First-principles data

Within r2SCAN, rhombohedral NiTeS2 (R-3m, #166) is found to have a mean atomic volume of 19.7 Å³/atom.